Compound; Space group; System; Method; Result
Tm₂ZrO₅; C2/m, #12; -; r²SCAN0, of the electrons alone, at long wavelengths; "n_max − n_min 0.054; refractive index n 1.810"
ZnBe₂Se₃; Cc, #9; -; DD-RSH-CAM with spin-orbit coupling; computed Eg^dir − Eg (DD-RSH-CAM) 0.43 eV
CdZnSiTe₄; I4̄, #82; -; r²SCANh; computed band-gap energy 1.81 eV
Ti₃Cu; Pm3̄n, #223; -; r2SCAN; "root-mean-square Fermi speed ⟨v_F²⟩^(1/2) 1.51 10⁵ m/s; plasma frequency for light polarized along a 2.14 eV; plasma frequency ωp along b 2.14 eV; c-axis plasma frequency 2.14 eV"
CoNiPt; P3112; -; PBEsol; "smallest principal value of the phonon-limited resistivity tensor at 300 K 3.36 micro-ohm cm; mean spin polarization of the phonon-limited electrical conductivity 92 %; absolute value of the average spin polarisation of the phonon-limited current 92 %; largest phonon-limited transport spin polarisation along any direction 92 %"
YWB4; Pbam; (211) surface; r²SCAN+rVV10; E_surf 2.75 J m⁻²
RbTe₂O₆; C2/m, #12; -; r2SCAN; "theoretical density 5.38 g/cm^3; atomization energy per atom 3.76 eV atom⁻¹"
CoBe₇; Fm3̄m, #225; -; r2SCAN; "theoretical density 3.08 g/cm^3; formation energy ΔEcp relative to the most competing phases 72 meV per atom; atomization energy per atom 3.96 eV atom⁻¹; density of states at the Fermi energy 0.23 per eV per atom"
InGa3N4; Pmn21; -; r2SCAN; r2SCAN Boltzmann-transport lattice thermal conductivity κl along the best-conducting direction at 300 K 82.39 W/m·K
Mg₅Te₄S; I4̄m2, #119; -; r²SCAN+rVV10; formation energy from the elements -1.12 eV atom⁻¹
Cu₃AgP₈; P2₁, #4; -; r2SCAN; bulk modulus B 87 GPa
BiNOF₆; P1̄, #2; -; r²SCAN+rVV10; mean atomic volume 14.2 Å^3/atom